| Compound | Case | Method | Remark | Result |
|---|---|---|---|---|
| amorphous GeSe | reaction Ge-Se + CH3OH → Ge-OCH3 + H-Se of one molecule with one Ge-Se bond, at one 2.58 Å bond picked as typical, with the attacked Ge bonded to 2 Se and 1 Ge, and the leaving Se to 3 Ge at angles of 92° and 93° to the bond | PBE0-D3(BJ) on r2SCAN+rVV10 geometries | barely checked against measurements; a learned potential made the glass; other bonds change too; probably about 0.2 eV too low, to judge by coupled cluster on molecules; includes a lasting rearrangement of the glass | transition-state energy (relative to the free gas and the empty glass) 2.03 eV |
| phosphosilicate glass with one P to eight Si (modelled as Si32P4O74) | reaction P=O + H2 → P(H)-OH of one molecule with one P=O bond, at one 1.46 Å bond picked for a low transition state, with the attacked P bonded to 4 O, and the double bond's O to 1 P | PBE0-D3(BJ) on r2SCAN+rVV10 geometries | barely checked against measurements; the glass is a bond-switching model; other bonds change too; probably about 0.2 eV too low, to judge by coupled cluster on molecules; the highest of 2 saddles | transition-state energy (relative to the free gas and the empty glass) 1.54 eV; activation barrier (from the molecule's lowest state beside the bond) 1.59 eV |
| Ta2O5 in the amorphous state | reaction Ta-O + CH3OH → Ta-OCH3 + H-O of one molecule with one Ta-O bond, at one Ta–O–Ta bridge of 171° chosen for a low-energy transition state and product, scissile bond 1.97 Å, 6 O around the attacked Ta, 2 Ta around the leaving O | r2SCAN+rVV10 | barely checked against measurements; a learned potential made the glass; other bonds change too; probably about 0.2 eV too low, to judge by coupled cluster on molecules; the search is unsure in glasses with a metal; the attacked bond doesn't fully break | transition-state energy (relative to the free gas and the empty glass) 0.08 eV; activation barrier (from the molecule's lowest state beside the bond) 0.43 eV |
| porous low-k organosilicate glass (SiCOH) with two methyl groups per three Si atoms (simulated as Si27C18O45H54) | reaction Si-CH3 + CH3OH → Si-OCH3 + CH4 of one molecule with one Si-CH3 bond, scissile bond of 1.84 Å chosen to give a low-energy transition structure, attacked Si center bearing 3 O and 1 C, departing C bearing 3 H and 1 Si, angled 110°, 111° and 111° from that bond | PBE0-D3(BJ) on r2SCAN+rVV10 geometries | barely checked against measurements; the glass is a bond-switching model; probably about 0.2 eV too low, to judge by coupled cluster on molecules | transition-state energy (relative to the free gas and the empty glass) 1.61 eV; activation barrier (from the molecule's lowest state beside the bond) 2.13 eV |
| hydroxyl-terminated α-Al2O3(0001), 15.3 bridging OH per nm² | reaction O-AlEt2* + O3 → O-AlEt(CH2CH2-OOOH)* (oxidant's insertion; following O-H* + AlEt3 → O-AlEt2* + C2H6; the grafted Al is bonded to one O and one OH of the surface), slab model with a 1.37 nm² lateral cell | rev-vdW-DF2//r2SCAN+rVV10 | not checked against measurements; a barrierless path may exist; a lower path may exist; one determinant describes ozone poorly | transition-state energy (relative to the separated reactants) -0.32 eV; reverse barrier 1.74 eV |
| organosilicate glass (SiCOH) with one methyl group to each Si (modelled as Si22C22O33H66) | reaction Si-CH3 + CH3OH → Si-OCH3 + CH4 of one molecule with one Si-CH3 bond, at one 1.85 Å bond picked for a low product, with the attacked Si bonded to 3 O and 1 C, and the leaving C to 3 H and 1 Si at angles of 111°, 111° and 112° to the bond | rev-vdW-DF2 on r2SCAN+rVV10 geometries | barely checked against measurements; the glass is a bond-switching model; probably about 0.2 eV too low, to judge by coupled cluster on molecules | transition-state energy (relative to the free gas and the empty glass) 1.66 eV; activation barrier (from the molecule's lowest state beside the bond) 1.60 eV |
| adsorbate-free Ge(100) reconstructed p(2×2) with buckled dimers | reaction Ti(NMe2)4 → Ti(NMe2)3* + NMe2* (dissociative adsorption), slab model with a 1.28 nm² lateral cell | rev-vdW-DF2//r2SCAN+rVV10 | r2SCAN+rVV10 missed its lab check on barriers; a higher saddle may lie on the way; the saddle covers only a later part of the step | transition-state energy (relative to the separated reactants) -1.04 eV |
| Hf2Si2O5N2 in the amorphous state | reaction Si-O + H2 → Si-H + H-O of one molecule with one Si-O bond, at one 1.59 Å bond picked as typical, with the attacked Si bonded to 2 O and 2 N, and the leaving O to 1 Si and 1 Hf at an angle of 171° to the bond | rev-vdW-DF2 on r2SCAN+rVV10 geometries | barely checked against measurements; a learned potential made the glass; other bonds change too; probably about 0.2 eV too low, to judge by coupled cluster on molecules; the search is unsure in glasses with a metal; the attacked bond doesn't fully break | transition-state energy (relative to the free gas and the empty glass) 2.38 eV; activation barrier (from the molecule's lowest state beside the bond) 2.63 eV |
| non-crystalline SiO2 of normal mass density from a bond-switching simulation | reaction Si-O + HCl → Si-Cl + H-O of one molecule with one Si-O bond, for one 1.62 Å Si–O bond chosen for its low-energy transition state, attacked Si coordinated by 4 O, leaving O by 2 Si, Si–O–Si angle 122° | r2SCAN+rVV10 | barely checked against measurements; the glass is a bond-switching model; probably about 0.2 eV too low, to judge by coupled cluster on molecules; the attacked bond doesn't fully break | transition-state energy (relative to the free gas and the empty glass) 0.47 eV; activation barrier (from the molecule's lowest state beside the bond) 0.60 eV |
| amorphous GeSe2 | reaction Ge-Se + H2O → Ge-OH + H-Se of one molecule with one Ge-Se bond, at one 2.39 Å bond picked as typical, with the attacked Ge bonded to 4 Se, and the leaving Se to 2 Ge at an angle of 78° to the bond | rev-vdW-DF2 on r2SCAN+rVV10 geometries | barely checked against measurements; a learned potential made the glass; probably about 0.2 eV too low, to judge by coupled cluster on molecules; the highest of 2 saddles | transition-state energy (relative to the free gas and the empty glass) 1.04 eV; activation barrier (from the molecule's lowest state beside the bond) 1.42 eV |
| amorphous Si2N2O | reaction Si-O + CH3OH → Si-OCH3 + H-O of one molecule with one Si-O bond, mean over 3 typical bonds | r2SCAN on r2SCAN+rVV10 geometries | barely checked against measurements; a learned potential made the glass; probably about 0.2 eV too low, to judge by coupled cluster on molecules; at some sites the attacked bond doesn't fully break; at some sites a higher saddle may lie on the way | transition-state energy (relative to the free gas and the empty glass) 3.91 eV |